{"compound": "KOCN", "space_group": "Ima2", "method": "r²SCAN", "calculated energy band gap [eV]": 5.42}